DFT results

crystal & symmetry & functional & net spin moment [μB per atom] \\
\hline
ScPd$_2$Zn & I4/mmm & DFT-r2SCAN & 0.0 \\